When an O atom (bonded to 1 In, 1 Ga and 2 Zn; 3.04 Å from the defect) at an O vacancy (charge 0; the missing O was bonded to 1 In and 3 Zn; nearest metals Zn at 1.7 Å, Zn at 1.9 Å, In at 2.0 Å, Zn at 2.5 Å and Ga at 3.5 Å) in am-InGaZnO4 is calculated with r2SCAN (remark: not checked against measurements; a learned potential made the glass; it may ionize in a larger cell; with the core hole its sign may differ), the ΔEB(O 1s, initial state) with respect to the pristine-film O average is 0.00 eV and the defect-induced initial-state shift in the O 1s binding energy of the same atom is 0.13 eV.